First-principles data

With r²SCAN+rVV10, we obtain for AlMe3 adsorbed on bare TiC(100) (coverage 0.82 per nm², intact) (remark: this method missed its lab check) an E_ads (vs. ½ Al2Me6) of -1.36 eV.
With harmonic transition-state theory on r²SCAN+rVV10//rev-vdW-DF2, we obtain for *COOH → *COH + *O over Ir(111) (remark: the same calculation in rev-vdW-DF2 missed its lab check on barriers) a log10(k_1/s⁻¹), forward step, T = 200 °C of -6.3, a log10(k_1/s⁻¹), forward step, T = 300 °C of -2.9, a log10(k_1/s⁻¹), forward step, T = 400 °C of -0.5 and a base-10 logarithm of the per-site reverse rate constant in s⁻¹ at 300 °C and unit coverages of -1.9.
Calculations on the gas-phase ion-pair formation e⁻ + Pd(hfac)2 → Pd(hfac)⁺ + hfac⁻ + e⁻ (hfac: hexafluoroacetylacetonato) with r²SCAN-D4//ωB97X-D3(BJ) (remark: not checked against measurements) yield a reaction threshold energy from thermochemistry at 0 K of 8.27 eV.
With r²SCAN+rVV10 on rev-vdW-DF2 geometries, we obtain for an ordered monolayer of the phosphonic acid C2H7O3P (R-PO(OH)2 → RPO3H* + ½ H2, R = ethyl) on bare Co(0001) (remark: not checked against measurements; a small difference, which magnifies errors) a differential reaction energy per molecule from 3.17 to 3.81 molecules/nm² (negative = favorable) of -2.6 eV and a differential reaction energy per molecule from 3.81 to 4.76 molecules/nm² (negative = favorable) of -2.0 eV.
Calculations on thermal ALD of CoSi on Co/Si-terminated CoSi(100) from CoCp(CO)2, then Si2Cl6, then H2 (doses: 10 Pa for 2 s then 100 Pa for 10 s then 100 Pa for 10 s, with 5 s purges) with a mean-field microkinetic model on optB88-vdW//rev-vdW-DF2 (worse than guessing on published processes) (remark: this model missed its lab check; growth from the precursor alone may be false; the model has no sink for the precursor's carbon, so any that stays limits growth; some by-products' volatility is assumed; no growth of CoSi, with solid C favoured; that may be false, as this functional puts deposition too far uphill) yield a net number of Co atoms deposited per unit area per cycle at 100 °C of 0.00 atoms/nm² and a net number of Si atoms deposited per unit area per cycle at 100 °C of 0.00 atoms/nm².
With r²SCAN on r²SCAN+rVV10 geometries, we obtain for a C atom (bonded to 3 H and C) of intact adsorbed BuNH2 on amorphous Al2O3 bearing 7.2 OH groups per square nanometer (coverage 0.90 per nm²) (remark: one small patch, and a learned potential made the glass; the surface is metastable, as it has a lower form) a net Bader charge of the carbon atom in the ground state of 0.04 e, a Bader atomic charge q(C) in the core-hole final state, hole charge counted of -1.10 e and a core-hole-induced increase in the adsorbate's Bader electron count (overestimates CT) of 0.06.
Calculations on the gas-phase reaction Hf(NMe2)3(StBu) → Hf(NMe2)3 + StBu with a collision-limit estimate on r²SCAN-D4//PBE0-D3(BJ) (remark: not checked against measurements) yield a log10 k_∞ (s⁻¹), upper bound, 200 °C of -22.7, a log10 k_∞ (s⁻¹), upper bound, 300 °C of -15.3 and a log10 k_∞ (s⁻¹), upper bound, 400 °C of -10.0.
Calculations on the reaction N-H* + HfCl4 → N-HfCl3* + HCl at a full inhibitor layer of pivalic acid (bound by tBuCOOH + NH2* → C5H9O2* + NH3; 3.4 per nm²), less one molecule per cell, on amorphous Si3N4 with 4.3 NH2 and 4.3 NH per 100 Å² of surface (1.16 nm² cell) with r²SCAN+rVV10 (remark: not checked against measurements; its edge-sharing tetrahedra may be unusually reactive; one patch of a glass that a learned potential made; the slab has a lower form) yield an overall energy change of reaction from isolated reactants to isolated products of 0.46 eV.
With HSE06 on r²SCAN geometries, we obtain for an O atom (neighbours Zn at 1.95 Å (which has 4 O), In at 2.10 Å (6 O), In at 2.14 Å (6 O); H at 2.27 Å; 2.27 Å from the defect) at interstitial H (charge 0; as H on metal; nearest metals Zn at 1.8 Å, Zn at 1.9 Å, Zn at 2.4 Å, In at 2.6 Å and In at 2.9 Å) in a-In-Zn-O (cation ratio In:Zn = 2:1) (remark: a learned potential made the glass; the structure isn't a minimum in HSE06; this form is never the stable one in HSE06) a spin-up minus spin-down s-electron count in the atomic PAW sphere of 0.005 electrons and a p component of the local spin magnetization in the PAW sphere of 0.162 electrons.
Calculations on the surface reaction MoO2F2* + Zn* ⟶ MoO2F* + ZnF* on the Mo(110) slab with rev-vdW-DF2 (remark: this method puts whole depositions too far uphill) yield a Δ_rE for separately adsorbed species of 0.06 eV.
Calculations on the aqueous cleavage of the P-O bond of PO(OH)2-OPO(OH)2 (a cluster model of phosphosilicate glass) by HF (3 further explicit waters, etchant at 1 mol/L, associative path) with ωB97M-V/C-PCM//B3LYP-D4 (remark: this method missed its lab check) yield a G_rel of the reactant complex (RC) at 25 °C, with the infinitely separated reactants set to zero of -4.7 kJ mol⁻¹, a free energy of TS1 (P–F formation with H transfer) relative to the isolated reactants at 25 °C of 73.7 kJ mol⁻¹, a Gibbs free energy of the first intermediate (adduct) relative to the separated reactants at 25 °C of 44.5 kJ mol⁻¹, a Gibbs free energy change from the separated reactants to the second intermediate, an adduct, at 25 °C of 13.6 kJ mol⁻¹, a G(TS3, P-O breaking + H transfer) − G(separated reactants) at 25 °C of 15.7 kJ mol⁻¹ and a relative free energy of the product complex (PC) at 25 °C, with the sum of the isolated reactants set to zero of -38.0 kJ mol⁻¹.
Calculations on an O atom (neighbours In at 2.03 Å (which has 4 O), In at 2.15 Å (5 O), In at 2.36 Å (6 O); 1.37 Å from the defect) at an O vacancy (charge +2; the missing O was bonded to 3 In; nearest metals In at 2.1 Å, In at 2.3 Å, In at 2.5 Å, In at 2.9 Å and In at 3.4 Å) in amorphous In-Ga-Zn oxide (In:Ga:Zn = 10:1:1) with r²SCAN with a full core hole (remark: such values missed their lab check; a learned potential made the glass) yield a defect-induced shift of the same atom's O K-edge onset of -0.86 eV and an O K-edge NEXAFS centroid shift referenced to the same atom without the defect of -0.61 eV.
With HSE06, we obtain for H_i in a melt-quenched a-InGaZnO4 model, dT/dt = -270 K/ps during the quench (168-atom sample no. 5) (remark: a learned potential made the glass; not checked against measurements; the RPA puts such levels lower in energy) an energy below the CB edge at which the formation energies of the most stable +1 site and the most stable -1 site cross (hydride only for charge -1) of -0.63 eV and a +1/-1 transition level depth below the conduction band edge, from the global-minimum site of each charge state of 0.02 eV.
With rev-vdW-DF2, we obtain for the reaction Cu(hfac)2* → Cu(CF3C(O)CC(CF3)O)(hfac)* + H* on Al-terminated θ-CuAl2(001) precovered with 3.8 CH3 per nm² (1.83 nm² cell, hfac: hexafluoroacetylacetonate) (remark: this method missed its lab check on clean surfaces' barriers; the surface itself rearranges; the search may have missed a lower arrangement of the layer) a TS energy vs. gas-phase reactant of -3.20 eV.
With r²SCAN+rVV10, we obtain for the reaction Ta(NMe2)5 → Ta(NMe2)4* + NMe2* (Ta(NMe2)5 = pentakis(dimethylamido)tantalum) at a full inhibitor layer of butanethiol (bound by BuSH → C4H9S* + ½ H2; 6.1 per nm²), less one molecule per cell, on clean Cu(111) (1.48 nm² cell) (remark: not checked against measurements; a product has no bond to the surface, and might desorb; a surface atom is drawn up, over an unknown barrier) an energy change of reaction from isolated reactants to adsorbed products of 2.18 eV.
With GGA-PBEsol, we obtain for the Σ3 (110)/(114)[1-10] asymmetric tilt grain boundary in L12 Al3Sc (remark: not checked against measurements; a lower structure may exist) an interfacial energy of the grain boundary of 0.642 J m-2.